Computed values

Compound & Symmetry & System & Method & Remark & Result \\
\hline
B2 CoAl & Pm-3m & As substituting for Al, 12.5% As & DFT-r2SCAN & - & electronic DOS in a window of about ±0.4 eV centered on the Fermi energy 0.387 states/eV per atom; spin polarisation of the electronic states near the Fermi level 44.78 %; total magnetization of the cell 3.748 μB; max. atomic spin moment m$_{s}$ 0.585 μB \\
AuSn$_{3}$Sb & No. 1 & point defect O$_{i}^{0}$, 30-atom cell & DFT-PBEsol & - & largest host-atom relaxation distance 0.372 Å \\
Li$_{6}$S$_{2}$Se & No. 139 & - & DFT (LDA) & doubtful: it includes the strain energy of another functional's geometry & enthalpy of formation -1.40 eV per atom \\
NbRhNi$_{2}$ & No. 59 & - & DFT-r2SCAN & - & volume 12.9 Å^3/atom \\
ordered Mg$_{0.625}$Zn$_{0.375}$O & No. 10 & point defect Ag$_{Mg}$ (site 3 of 3), 1 in 10 & DFT-PBEsol & - & total magnetization of the cell 1 μB; max. atomic spin moment m$_{s}$ 0.385 μB \\
Ba$_{3}$Pd$_{2}$Ag$_{7}$ & No. 12 & point defect V$_{Pd}^{0}$, 36-atom cell, from the pure elements & DFT-PBEsol & - & formation energy 0.84 eV \\
ordered Mg$_{2}$Sn$_{0.5}$Si$_{0.5}$O$_{4}$ & No. 12 & - & DD-RSH-CAM+SOC & - & calculated maximum bandgap in the neighbourhood of the Fermi energy 7.106 eV; calculated E$_{gap}$ (HOMO-LUMO) 7.106 eV \\
Ca$_{3}$Mg$_{2}$In$_{3}$(010) & No. 71 & 12.3 Å film & PET-OMAD-S (machine-learned potential) & - & surface energy per unit area 0.59 J/m^2 \\